## MgCd3Se2Te2 (P3m1)
GGA-PBE results
lowest zone-center optical phonon frequency (negative if imaginary): 26.04 cm⁻¹

## PtRhCo4Ni2Al8 (I4/mmm)
MACE-MPA-0 (machine-learned potential) results
atomic volume: 12 Å³/atom

## B1 TiC, manganese at the titanium position (Mn_Ti), 1 in 16
GGA-PBEsol results
lattice constant a: 4.278 Å
average distance from the dopant site to its 6 nearest neighbors: 2.107 Å
per-atom volume change ΔV/V0: -1.039 %

## cubic Al3InP4 (P-43m)
GFN1-xTB (tight binding) results
polycrystalline transverse sound velocity: 3.189 km s⁻¹
Debye temperature (elastic): 375.5 K

## Sn4S5Se2Te (Cm), neutral S vacancy (site 3 of 4), 24-atom cell, from the pure elements
PBE+D3(BJ) results
remark: doubtful: it includes the strain energy of another functional's geometry
formation energy: 1.4 eV

## monoclinic ScInSi2O7 (C2), lead at the indium position (Pb_In), 1 in 4
GGA-PBEsol results
net magnetic moment of the simulation cell (spin only): 1 μB
maximum spin magnetic moment on a single atom: 0.148 μB

## matlockite-type BaHCl(100) surface, 6.5 Å film
GGA-PBEsol results
geometric slab thickness excluding atomic radii: 4.422 Å
shortest interatomic contact: 2.501 Å

## monoclinic KO3Cl(010) surface, 5.6 Å film
GGA-PBEsol results
ionization energy: 6.9 eV

## orthorhombic PtPdSi2(100) surface (Pmn21), 10.6 Å film
GGA-PBEsol results
mean nearest-neighbour distance: 2.393 Å
geometric slab thickness excluding atomic radii: 8.769 Å
shortest interatomic contact: 2.336 Å

## orthorhombic TiNiSi (Pnma), (001) surface, 7.0 Å film
r²SCAN results
DOS near EF (about ±0.2 eV): 0.936 states/eV per atom

## rock-salt LuBi(001) surface (Fm-3m), 18.4 Å film
rSCAN results
vacuum work function: 4.1 eV

## rhombohedral SnGeSeTe(11-20) surface (R3m), 10.6 Å film
GGA-PBE results
ionization energy: 4.7 eV

## clausthalite (PbSe), (110) surface plane, 11.0 Å film
RPBE results
remark: doubtful: it includes the strain energy of another functional's geometry
surface energy σ: 0.3 J/m²

## hexagonal Ti2AlN(11-20) surface (P63/mmc), 4.4 Å film
GGA-PBEsol results
mean nearest-neighbour distance: 2.162 Å
geometric slab thickness excluding atomic radii: 2.874 Å
shortest interatomic contact: 1.922 Å

## rhombohedral ZnSnAsSb(11-20) surface (R3m), 8.5 Å film
r²SCAN results
surface energy σ: 0.5 J/m²

## monoclinic Al2Cu(001) surface (C2/m), 13.5 Å film
r2SCAN+rVV10 results
vacuum work function: 4.2 eV

## tetradymite (Bi2Te2S) (R-3m)
r²SCAN results
me*: 0.11 m_0

## trigonal Ga6PN5 (P31m)
GGA-PBEsol results
me*: 0.15 m_0

## rhombohedral Li2NbBiO6 (R-3)
GGA-PBEsol results
calculated VBM–CBM gap: 1.5 eV

## monoclinic SnGeSi10 (Cm), neutral missing silicon atom (v_Si) (site 2 of 6), 36-atom cell, from the pure elements
LDA results
remark: doubtful: it includes the strain energy of another functional's geometry
formation energy: 2.3 eV

## orthorhombic TaWMo2Se8 (Pmm2), neutral molybdenum self-interstitial (Mo_i), 24-atom cell, from the pure elements
LDA results
remark: doubtful: it includes the strain energy of another functional's geometry
formation energy: 4.3 eV

## ZnGeN2 (P3m1), (11-20) surface, 9.5 Å film
SevenNet-l3i5 (machine-learned potential) results
surface energy σ: 1.0 J/m²

## L10 PdAu(110) surface, 10.0 Å film
GGA-PBE results
remark: doubtful
DOS near EF (about ±0.2 eV): 0.855 states/eV per atom

## monoclinic ScSb3Se2Te4 (Pm), sheet, 1 layer
rev-vdW-DF2 results
calculated smallest valence-to-conduction band gap at the same k-point: 0.972 eV